Calculated properties

DFT-r2SCAN predicts that a Ga atom (neighbours O at 1.82, 1.87 and 1.92 Å; H at 1.54 Å; nearest metal Zn at 2.96 Å; 1.54 Å from the defect) at an O vacancy holding one H (charge -1; as H on metal; the missing O was bonded to 2 Ga and 1 Zn; nearest metals Zn at 1.7 Å, Ga at 1.7 Å, Ga at 2.1 Å, Zn at 3.4 Å and Ga at 3.5 Å) in amorphous gallium-zinc oxide (1:1 Ga:Zn) (remark: not checked against measurements; a learned potential made the glass; metals trap two of the electrons; without the cell's charged background, about 0.2 eV higher per unit of positive charge; with the core hole its sign may differ) has an initial-state Ga 1s binding-energy shift (relative to its element's mean in the defect-free film) of -0.12 eV and an initial-state Ga 1s binding-energy shift (relative to the same atom without the defect) of -0.05 eV. DFT-r2SCAN predicts that a Ga atom (bonded to 4 O; 3.50 Å from the defect) at interstitial H (charge -1; as H on metal; nearest metals Ga at 1.6 Å, Ga at 2.7 Å, Zn at 2.7 Å, Zn at 3.0 Å and Zn at 3.3 Å) in amorphous indium gallium zinc oxide with an atomic ratio of In:Ga:Zn = 1:2:1 (remark: not checked against measurements; a learned potential made the glass; usually not the lowest form at this charge; without the cell's charged background, about 0.2 eV higher per unit of positive charge; with the core hole its sign may differ) has an initial-state Ga 1s binding-energy shift (relative to its element's mean in the defect-free film) of 0.22 eV and an initial-state Ga 1s binding-energy shift (relative to the same atom without the defect) of -0.34 eV. DFT-r2SCAN predicts that a Ga atom (bonded to 5 O; 2.72 Å from the defect) at interstitial H (charge +1; as a hydroxyl; nearest metals In at 2.5 Å, In at 2.5 Å, In at 2.7 Å, Ga at 2.7 Å and Ga at 2.7 Å) in amorphous indium-gallium oxide (1:2 In:Ga) (remark: not checked against measurements; a learned potential made the glass; without the cell's charged background, about 0.2 eV higher per unit of positive charge; with the core hole its sign may differ) has an initial-state Ga 1s binding-energy shift (relative to its element's mean in the defect-free film) of -0.05 eV and an initial-state Ga 1s binding-energy shift (relative to the same atom without the defect) of 0.27 eV. DFT-r2SCAN predicts that a Ga atom (bonded to 4 O; 3.54 Å from the defect) at an O vacancy (charge 0; the missing O was bonded to 3 Ga; nearest metals Ga at 1.3 Å, Ga at 1.8 Å, Ga at 2.9 Å, Zn at 3.4 Å and Ga at 3.5 Å) in amorphous Ga-Zn oxide (Ga:Zn = 2:1) (remark: not checked against measurements; a learned potential made the glass; includes a lasting rearrangement of the glass; with the core hole its sign may differ) has an initial-state Ga 1s binding-energy shift (relative to its element's mean in the defect-free film) of -0.01 eV and an initial-state Ga 1s binding-energy shift (relative to the same atom without the defect) of -0.11 eV. DFT-r2SCAN gives a Ga atom (bonded to 6 O; 3.66 Å from the defect) at an O vacancy holding one H (charge -1; as H on metal; the missing O was bonded to 3 Ga; nearest metals Ga at 1.5 Å, Ga at 1.5 Å, Ga at 1.8 Å, Ga at 3.3 Å and Ga at 3.5 Å) in amorphous gallium-zinc oxide (5:1 Ga:Zn) (remark: not checked against measurements; a learned potential made the glass; metals trap two of the electrons; without the cell's charged background, about 0.2 eV higher per unit of positive charge; with the core hole its sign may differ) an initial-state Ga 1s binding-energy shift (relative to its element's mean in the defect-free film) of -0.32 eV and an initial-state Ga 1s binding-energy shift (relative to the same atom without the defect) of -0.09 eV. DFT-r2SCAN predicts that a Ga atom (neighbours O at 1.82, 1.86, 1.91 and 1.94 Å; nearest metal Ga at 3.03 Å; 3.27 Å from the defect) at interstitial H (charge +1; as a hydroxyl; nearest metals Ga at 2.4 Å, Ga at 2.4 Å, Ga at 2.8 Å, Zn at 2.9 Å and Ga at 3.0 Å) in amorphous indium gallium zinc oxide with an atomic ratio of In:Ga:Zn = 1:4:1 (remark: not checked against measurements; a learned potential made the glass; without the cell's charged background, about 0.2 eV higher per unit of positive charge; with the core hole its sign may differ) has an initial-state Ga 1s binding-energy shift (relative to its element's mean in the defect-free film) of 0.68 eV and an initial-state Ga 1s binding-energy shift (relative to the same atom without the defect) of 0.20 eV. DFT-r2SCAN gives a Ga atom (bonded to 4 O; 2.29 Å from the defect) at interstitial H (charge -1; as H on metal; nearest metals Ga at 1.6 Å, Ga at 2.3 Å, Ga at 2.4 Å, Ga at 2.9 Å and In at 3.2 Å) in amorphous In-Ga oxide (In:Ga = 1:5) (remark: not checked against measurements; a learned potential made the glass; usually not the lowest form at this charge; without the cell's charged background, about 0.2 eV higher per unit of positive charge; with the core hole its sign may differ) an initial-state Ga 1s binding-energy shift (relative to its element's mean in the defect-free film) of 0.21 eV and an initial-state Ga 1s binding-energy shift (relative to the same atom without the defect) of 0.36 eV.